DFT results

With HISS, we obtain for a near-interface O dangling-bond defect (O bonded to two Al) with additional H in a-Al2O3/monolayer MoS2 (1.2 Å into the amorphous Al2O3 from interface 1) (remark: one site in one model; a lower structure may be missing; not checked against measurements) a binding energy of H relative to a free H atom (positive if bound), charge state 0 before and after binding of 5.64 eV, a binding energy (positive if bound) relative to a free H atom (Fermi level at mid-gap of monolayer MoS2) of 4.91 eV and a binding energy (positive if bound) relative to a free H atom (Fermi level at the CBM of monolayer MoS2) of 3.84 eV.
Calculations on N on Si's site with added H near the interface of HfO2/SiO2 on Si0.75Ge0.25(001) strained to Si (2.7 Å into the Si0.75Ge0.25 from interface 1, the upper (001) face of Si0.75Ge0.25 against SiO2) with HISS (remark: one site in one model; not checked against measurements) yield a binding energy of H relative to a free H atom (positive if bound), charge state 0 before and after binding of 3.16 eV, an energy released on binding a free H atom when EF lies at the top of the Si0.75Ge0.25 valence band of 3.16 eV, an Eb vs. free H atom (EF = Ev + Eg/2 in Si0.75Ge0.25, > 0 if bound) of 3.16 eV and an Eb vs. free H atom (EF = Ec of Si0.75Ge0.25, > 0 if bound) of 2.84 eV.
With HISS, we obtain for an O vacancy with added H near the interface of amorphous Al2O3 on bixbyite In2O3(001) (0.0 Å into the bixbyite In2O3 from interface 1) (remark: one site in one model; not checked against measurements) a binding energy of H relative to a free H atom (positive if bound), charge state +1 before and after binding of 3.70 eV and a H binding energy Eb (free-atom reference, positive if bound, EF at the bixbyite In2O3 CBM) of 2.69 eV.
With r²SCAN, we obtain for an O vacancy with added H near the interface of amorphous Al2O3 on amorphous In3GaZn2O8 (0.4 Å into the amorphous In3GaZn2O8 from interface 1) (remark: one site in one model; a lower structure may be missing; the passivant doesn't stay bonded at the defect; its depth differs with its charge; not checked against measurements) an Eb(H) at EF = EV of a-In3GaZn2O8 (vs. free H atom, Eb > 0 means bound) of 4.06 eV, an Eb(H) at EF = midgap of a-In3GaZn2O8 (vs. free H atom, Eb > 0 means bound) of 3.47 eV and an energy required to remove the H atom to a free atom, with the Fermi level at the CBM of amorphous In3GaZn2O8 of 2.88 eV.
Calculations on Ga-site Sn with added H close to the a-Al2O3/a-InGa3Zn2O8 interface (6.3 Å into the amorphous InGa3Zn2O8 from interface 1) with HSE (remark: one site in one model; not checked against measurements) yield a binding energy of H relative to a free H atom (positive if bound), charge state +1 before and after binding of 1.15 eV.
With HSE, we obtain for a dangling bond on twofold Si-coordinated N with H added near the Si3N4/Si(001) interface (4.2 Å into the amorphous Si3N4 from interface 2) (remark: one site in one model; a lower structure may be missing; not checked against measurements) a binding energy of H relative to a free H atom (positive if bound), charge state 0 before and after binding of 4.98 eV, a BE relative to gas-phase atomic H (EF − EV = 0 in Si, positive = favorable binding) of 4.48 eV, a binding energy Eb with respect to a free H atom (EF at Si mid-gap, Eb > 0 if bound) of 3.92 eV and an Eb vs. free H atom (EF = EC of Si, positive if bound) of 3.36 eV.
With r²SCAN, we obtain for H-decorated O vacancy near the interface of amorphous HfO2 on amorphous InGa3Zn2O8 (2.5 Å into the amorphous InGa3Zn2O8 from interface 1) (remark: one site in one model; includes a wider rearrangement of the stack; a lower structure may be missing; the passivant doesn't stay bonded at the defect; not checked against measurements) an Eb(H) at EF = EV of a-InGa3Zn2O8 (vs. free H atom, Eb > 0 means bound) of 5.05 eV, an Eb(H) at EF = midgap of a-InGa3Zn2O8 (vs. free H atom, Eb > 0 means bound) of 4.20 eV and an energy required to remove the H atom to a free atom, with the Fermi level at the CBM of amorphous InGa3Zn2O8 of 3.34 eV.
Calculations on an As dangling bond (backed by one As, one Ga and one In) with added H near the interface of Al2O3 on As-terminated In0.5Ga0.5As(001) (0.9 Å into the In0.5Ga0.5As from interface 1, the upper As-terminated (001) face of In0.5Ga0.5As against Al2O3) with r²SCAN (remark: one site in one model; a lower structure may be missing; not checked against measurements) yield an energy released on binding a free H atom when EF lies at the top of the In0.5Ga0.5As valence band of 2.79 eV, an Eb vs. free H atom (EF = Ev + Eg/2 in In0.5Ga0.5As, > 0 if bound) of 2.69 eV and an Eb vs. free H atom (EF = Ec of In0.5Ga0.5As, > 0 if bound) of 2.60 eV.
Calculations on an O vacancy with added H near the interface of amorphous Al2O3 on amorphous InGaZnO4 (1.5 Å into the amorphous InGaZnO4 from interface 1) with HISS (remark: one site in one model; a nearby site is lower; a lower state of another sort isn't counted; a lower structure may be missing; the passivant doesn't stay bonded at the defect; not checked against measurements) yield an Eb(H) at EF = EV of a-InGaZnO4 (vs. free H atom, Eb > 0 means bound) of 6.40 eV and an Eb(H) at EF = midgap of a-InGaZnO4 (vs. free H atom, Eb > 0 means bound) of 4.62 eV.
Calculations on H-decorated O vacancy near the interface of amorphous HfO2 on amorphous In2O3 (5.4 Å into the amorphous HfO2 from interface 1) with r²SCAN (remark: one site in one model; a nearby site is lower; a lower state of another sort isn't counted; a lower structure may be missing; the passivant doesn't stay bonded at the defect; includes a wider rearrangement of the stack; not checked against measurements) yield an Eb(H) at EF = EV of a-In2O3 (vs. free H atom, Eb > 0 means bound) of 5.69 eV, an Eb(H) at EF = midgap of a-In2O3 (vs. free H atom, Eb > 0 means bound) of 5.13 eV and an energy required to remove the H atom to a free atom, with the Fermi level at the CBM of amorphous In2O3 of 4.57 eV.
With r²SCAN, we obtain for a regular Si-Si bond with added H near the interface of Si4O5N2 on Si(001) (1.0 Å into the Si from interface 1) (remark: one site in one model; the passivant doesn't stay bonded at the defect; not checked against measurements) a BE relative to gas-phase atomic H (EF − EV = 0 in Si, positive = favorable binding) of 2.27 eV and a binding energy Eb with respect to a free H atom (EF at Si mid-gap, Eb > 0 if bound) of 1.89 eV.
Calculations on an O dangling bond (backed by one Si) with added H near the interface of SiO2 on Si(001) (4.0 Å into the amorphous SiO2 from interface 1) with HISS (remark: one site in one model; a lower structure may be missing; the same calculation in HSE06 missed its lab check) yield a BE relative to gas-phase atomic H (EF − EV = 0 in Si, positive = favorable binding) of 4.93 eV, a binding energy Eb with respect to a free H atom (EF at Si mid-gap, Eb > 0 if bound) of 4.23 eV and an Eb vs. free H atom (EF = EC of Si, positive if bound) of 3.53 eV.